Simulation summary

When P at an interstitial site (P_{i}) in ZnTi6N4 (Cmcm, #63) is calculated with DFT (r2SCAN) (remark: with one N atom pushed out of its site, with the framework broken), the binding energy of one added P atom is -2.08 eV.